Simulation summary

RPBE on rescaled r2SCAN geometries predicts that one Cl atom captured by the Si monovacancy in Mo₃Si (#223) (remark: not checked against measurements) has a base-10 logarithm of the number of vacancies per host atom needed to bind half of the chlorine atoms at 100 °C of -80.8, a base-10 logarithm of the number of vacancies per host atom needed to bind half of the chlorine atoms at 400 °C of -45.5 and a base-10 logarithm of the number of vacancies per host atom needed to bind half of the chlorine atoms at 800 °C of -29.1.